Simulation summary

LiSr2Nb3O10 (#119) by r²SCAN => net magnetic moment μ 0.00 μB per atom